Simulation summary

Calculations on the point defect Mo$_\text{Al}$ in AlN (charge +2, spin 1/2, about Cs symmetry, nucleus: Al with 4 N at 1.86 to 1.96 Å, 3.08 Å from the atom with the most spin, mean of 2 alike) with DD-PBE0 on HSE06 geometries yield a ²⁷Al nuclear quadrupole coupling constant (NQCC) of 9.83 MHz and an integrated spin magnetization in the atom's Voronoi volume of 0.007 electrons.